{"compound": "Al3Zr", "space_group": "No. 139", "system": "freestanding 0.81-nm-diameter nanowire oriented along the [100] direction, D0₂₃ structure, repeat unit Al9Zr3 (12 atoms)", "method": "PBEsol on rescaled r2SCAN geometries", "remark": "not checked against measurements", "excess energy over the bulk crystal (0 K) [eV/atom]": 1.093, "excess energy per nominal surface area (0 K) [J/m²]": 2.07}
{"compound": "Re", "space_group": "No. 194", "system": "freestanding 0.65-nm-diameter nanowire oriented along the [0001] direction, 10-atom repeat unit", "method": "r2SCAN", "remark": "not checked against measurements", "excess energy over the bulk crystal (0 K) [eV/atom]": 1.954, "excess energy per nominal surface area (0 K) [J/m²]": 3.45}